interstitial H near the interface of amorphous Al2O3 on amorphous SiO2, 3.0 Å into the amorphous Al2O3 from interface 1, bonded to 1 O at charge +1, bonded to 2 Al at charge -1 | HSE06 (remark: one site in one model; its depth differs with its charge) | integrated spin density in charge state +1: 0.00 μ_B | nearest-neighbor distance of the H atom, to O, charge state +1: 0.957 angstrom | IAO partial charge on H (charge state +1): 0.40 e
pristine Ru(10-10), ordered monolayer of the amine C6H7N (R-NH2 → RNH2*, R = phenyl), areal density 4.36 nm⁻², 2-molecule supercell | BEEF-vdW on rev-vdW-DF2 geometries (remark: this kind of calculation missed its lab check; such changes were mostly too negative) | work function shift ΔΦ on coating: -2.10 eV
bare m-ZrO2(-111) with adsorbed SiBr4, non-dissociative adsorption, θ = 0.75 nm⁻² | ωB97M-V//r²SCAN+rVV10 (remark: not checked against measurements; at best metastable, as a reacted form is lower in r2SCAN+rVV10) | adsorption energy E_ads (negative = exothermic): -0.99 eV
one Cl guest atom on free-standing monolayer 1H-MoS2 with a top-and-bottom pair of V_S (closest possible), at the top of the permeation barrier | r²SCAN+rVV10 (remark: bonds of the sheet break open) | guest harmonic frequency ω (highest mode, sheet held rigid): 484 cm^-1 | harmonic vib. freq. of the guest (2nd highest, frozen host): 403 cm^-1
β-Ga2O3, Zn–Al complex (Zn(Ga)–Al(Ga)), charge +1, spin 1, on the Ga site with 4 O at a mean 1.84 Å and the Ga site with 6 O at a mean 2.00 Å, about C1 symmetry, nucleus: Ga with 4 O at 1.81 to 1.91 Å, 4.82 Å from the atom with the most spin | r²SCAN on HSE06 geometries | e²qQ/h for ⁶⁹Ga: 27.4 MHz | ∫(ρ↑ − ρ↓) dV over the atom's Voronoi cell: -0.006 electrons
bare rutile TiO2(110), reaction H2 → H* + H* (dissociative adsorption), A = 1.15 nm² per surface cell | HSE06-D3(BJ)//r²SCAN+rVV10 (remark: r2SCAN+rVV10 missed its lab check on barriers; sensitive to the slab's thickness) | activation barrier from the adsorbed state: 0.80 eV | transition state energy with respect to the isolated reactants: 0.59 eV | overall kinetic barrier (largest cumulative energy climb between any state and a later one): 0.80 eV
gas-phase silylation MoO2(acac)2 + SiH2Cl2 → MoO2(SiHCl2)(acac) + Hacac, Hacac: acetylacetone (enol), acac: acetylacetonate | PBE0-D3(BJ)//ωB97X-D3(BJ) (remark: not checked against measurements; a species has a lower, rearranged form) | H(products) − H(reactants) at 298 K: 67.8 kJ/mol
bond scission in Si3H8* to give SiH3SiH2* and SiH3* on Si-terminated NbSi2(10-12) with a pre-existing Cl adlayer of 9.1 atoms per nm², in-plane cell area 1.53 nm² | rev-vdW-DF2 (remark: this method missed its lab check on clean surfaces' barriers; the layer has a lower arrangement that the search missed; the surface itself rearranges; the layer rearranges into a higher form than its reference, and a lower one may exist; the search may have missed a lower arrangement of the layer; may include a further rebuilding of the surface; getting through the layer probably has a higher barrier; only an estimate, as no saddle converged) | transition-state energy referenced to the vapour-phase reactant: 1.03 eV
F-decorated V_O near the interface between amorphous Al2O3 and the (-201) face of β-Ga2O3, a-Al2O3 side of interface 1, d = 1.4 Å | HSE06 (remark: one site in one model; a lower structure may be missing; not checked against measurements) | binding energy (positive if bound) relative to a free F atom (Fermi level at the VBM of β-Ga2O3): 3.31 eV | binding energy (positive if bound) relative to a free F atom (Fermi level at mid-gap of β-Ga2O3): 5.40 eV
wurtzite ZnO (0001) slab model (space group P63mc, 6 cation layers, no substrate), 2×2 cell (36 Å²), adsorbed ion pairs at 4 per cell, F⁻ on the positive face, H⁺ on the negative face | r²SCAN on r²SCAN+rVV10 geometries (remark: not checked against measurements; the relaxation didn't fully converge; unsure, as the film's gap is nearly or fully closed in r2SCAN+rVV10; without spin, though a triplet is lower in r2SCAN+rVV10; some molecules are loosely bound and turn easily; sensitive to the arrangement of H) | vacuum level difference between the polar faces (positive minus negative): 4.62 eV
Cu in Fm-3m, freestanding (110) thin film (t = 1.14 nm), 9 layers of atoms, upper face decorated with ordered oxygen adatoms (5.5 nm⁻²), J ∥ [1-10], T = 300 K | r²SCAN (remark: not checked against measurements) | G_ball/W (ΔE_F = -0.2 eV): 8.35 G₀/nm | G_ball/W (ΔE_F = -0.1 eV): 8.92 G₀/nm | G_ball/W (ΔE_F = +0.1 eV): 10.3 G₀/nm | G_ball/W (ΔE_F = +0.2 eV): 9.96 G₀/nm
reaction TaCl* → Ta* + Cl* on Si-terminated TaSi2(10-12) precovered with 5.2 Cl per nm², in-plane cell area 1.53 nm² | harmonic transition-state theory on r²SCAN+rVV10//rev-vdW-DF2 (remark: the same calculation in rev-vdW-DF2 missed its lab check on clean surfaces' barriers; the surface itself rearranges; the barrier may be too high, as the path starts above the reactants' lowest state; the saddle has no imaginary mode on a rigid slab; the layer rearranges into a higher form than its reference, and a lower one may exist; the barrier may be too low, as DFT didn't follow the whole path) | log10 of the reverse rate constant in s⁻¹ at 300 °C, per site at unit coverages: -4.9
wurtzite GaN co-doped with Zn (16.7% of cation sites) and Ge (16.7% of cation sites), zero stress, single Ga32Zn8Ge8N48 SQS, lowest-energy unconstrained switching path found, 48 f.u. reversed | r²SCAN (remark: not checked against measurements) | polarization reversal barrier: 103.0 meV per formula unit
HCHO* dissociation to CH2* + O* on CH2CHCH2/Rh(111) with 3.0 CH2CHCH2 species/nm², in-plane cell area 1.01 nm² | optB88-vdW//rev-vdW-DF2 (remark: the same calculation in rev-vdW-DF2 missed its lab check on clean surfaces' barriers; any barrier to entering the layer is left out) | transition-state energy referenced to the vapour-phase reactant: -0.01 eV
AlH(CH3)2 on Me-amd-precovered Al/Sc-terminated Al3Sc(111) (2.5 Me-amd/nm²), 2.03 nm² cell, Me-amd: N,N'-dimethylacetamidinate | rev-vdW-DF2 | shortest Al-Al bond length at the adsorbate/surface interface: 2.73 angstrom | nearest surface Sc distance from adsorbate Al: 2.94 angstrom | nearest surface Sc distance from adsorbate C: 2.81 angstrom | nearest surface Al distance from adsorbate H: 1.78 angstrom | max. Al-C bond length (adsorbate): 2.01 angstrom | d(Al–H) in the adsorbate: 1.78 angstrom
amorphous indium-gallium oxide (1:5 In:Ga), Ga atom (bonded to 4 O; 2.66 Å from the defect) at an O vacancy holding two H (charge 0; as two H on metals; the missing O was bonded to 3 Ga; nearest metals Ga at 1.9 Å, Ga at 1.9 Å, Ga at 2.1 Å, Ga at 3.1 Å and Ga at 3.6 Å) | r²SCAN (remark: not checked against measurements; a learned potential made the glass; with the core hole its sign may differ) | initial-state contribution to the Ga 1s binding energy shift from the average over Ga atoms in the defect-free film: 0.43 eV | initial-state chemical shift of the Ga 1s XPS binding energy from the same atom's defect-free value: 0.08 eV
α-PbO2-phase TiO2 with 1 Lu on the Ti sublattice and 1 F on the O sublattice per 16-f.u. supercell, most stable configuration found, fully relaxed cell | HSE06 on r²SCAN+rVV10 geometries (remark: the same calculation in r2SCAN+rVV10 missed its lab check; the rutile cell can't hold a distortion that may lower it; these methods wrongly put other TiO2 phases below rutile; the α-PbO2-type cell's phonons weren't tested) | energy relative to rutile: -11.1 meV per formula unit
Nb2O5 glass, reaction Nb-O + H2S → Nb-SH + H-O of one molecule with one Nb-O bond, breaking one 2.01 Å bond, chosen for its low saddle-point energy, between an attacked Nb with 5 O ligands and a leaving O linking 2 Nb at an angle of 151° | PBE0-D3(BJ) on r²SCAN+rVV10 geometries (remark: a learned potential made the glass) | computed band gap at Γ of the host cell before the molecule is added: 5.09 eV | computed E_g (supercell, Γ, pre-reaction complex): 4.96 eV
short-circuited RuO2(100)/Hf0.5Zr0.5O2(001)/RuO2(100) capacitor with a polar Pca2_1 film and O-terminated electrodes, 6 cation planes thick, ordered alloy, rutile RuO2 strained to fit the film, abrupt single-domain model, polarization counted from cubic fluorite, polarity named as it started, at the interface that the polarization points toward | r²SCAN+rVV10 (remark: not checked against measurements; the film distorted out of its phase; the film reconstructed here) | areal density of Zr(film)–O(electrode) contacts: 6.3 per nm² | closest Zr(film)···O(electrode) contact: 2.07 angstrom | ⟨d⟩ of Zr(film)–O(electrode) contacts: 2.26 angstrom | areal density of Hf(film)–Ru(electrode) contacts: 7.6 per nm² | closest Hf(film)···Ru(electrode) contact: 2.71 angstrom | ⟨d⟩ of Hf(film)–Ru(electrode) contacts: 3.34 angstrom
the aqueous cleavage of the Sn-O bond of Sn(OH)2F-OSn(OH)3 (a cluster model of SnO2) by HF2⁻, 3 further explicit waters, etchant at 1 mol/L, a path on which the metal first binds the new group | PBE0-D3(BJ)/SMD//B3LYP-D4 (remark: this method missed its lab check; the metal has fewer neighbors than in many solids, so may react far more easily than its film; the metal may hold too few waters; ωB97M-V's barriers on metals are below measured ones; forms with a further bridge, which can be much lower, were left out) | largest free energy barrier at 25 °C measured from the reactants or any preceding minimum: 85.0 kJ/mol | log10(k_Eyring/s⁻¹) per bond at 25 °C with 1 mol/L etchant: -2.1
pristine monoclinic WO3(001) slab after adding 2.8 HF per nm² as adsorbate, surface area of 1.08 nm² per cell | r²SCAN+rVV10 | number of back bonds broken in the simulation cell: 0
HfZrO4 in Pc, H–Ta complex (H(i)–Ta(Hf)), polar orthorhombic phase, Hf and Zr in alternate (001) planes, charge -2, atom: O with 2 Zr at 2.16 to 2.29 Å, 1 Hf at 2.23 Å and 1 Ta at 2.27 Å, 2.3 Å from the defect | HSE06 ΔSCF on r²SCAN geometries (remark: such values missed their lab check) | ΔE_B(O 1s) relative to the same site in the perfect lattice: -0.63 eV | O 1s core-level shift with respect to the site-averaged pristine bulk value: -0.40 eV
InGaZnO4 (amorphous, quench rate = 3 K/ps), O atom (neighbours Ga at 1.81 Å (which has 5 O), Ga at 1.83 Å (3 O), In at 2.17 Å (5 O); 3.46 Å from the defect) at an O vacancy holding one H (charge -1; as H on metal; the missing O was bonded to 3 Ga; nearest metals Ga at 1.7 Å, Ga at 2.0 Å, Ga at 2.2 Å, Ga at 3.0 Å and Zn at 3.3 Å) | r²SCAN ΔSCF (remark: not checked against measurements; a learned potential made the glass; metals trap two of the electrons, and in HSE06 such forms are almost never as stable as charge +1; without the cell's charged background, about 0.2 eV higher per unit of positive charge) | O 1s chemical shift in binding energy, referenced to the average of all O sites in the defect-free film: -0.16 eV
oxygen vacancy near the interface of (0001)-oriented GaN with Al2O3, 1.7 Å into the amorphous Al2O3 from interface 2, the N face, (000-1), of GaN against Al2O3, total charge +1, reaction: H in the O vacancy → the vacancy + H on a nearby anion | HSE06 + transition-state theory with a kT/h prefactor (remark: one path at one site in one model; an end point may not be fully relaxed; more than one step, with one saddle converged; not checked against measurements) | base-10 logarithm of the zero-point-corrected forward rate in s⁻¹ at 125 °C: -26.2 | base-10 logarithm of the zero-point-corrected forward rate in s⁻¹ at 400 °C: -10.0